First-principles data

With PBEsol, we obtain for a Br-on-Se substitution (site 1 of 2) in β-NaFeO2-type LiGaSe2 (1/16 substitution) a net spin magnetization integrated over the cell of 0.991 μ_B and a maximum local spin moment of 0.198 μ_B.

With LAK, we obtain for a Zr-on-Ti substitution in Ti6Ir7Al16 (Fm-3m) (1/6 substitution) a mean density of states in a window of roughly ±0.4 eV centred on EF of 0.437 states/eV per atom.

Calculations on a sheet of HfZrTiS6 (R3) (1 layer) with PET-MAD-S 1.6+D3(BJ) (machine-learned potential) yield an enthalpy of formation of -1.7 eV atom⁻¹.

With PBEsol, we obtain for orthorhombic-I HfO2 an enthalpy of formation of -3.7 eV atom⁻¹. Experimentally, HfO2 (phase not stated) has a formation enthalpy of -266 kcal/mol (298 K).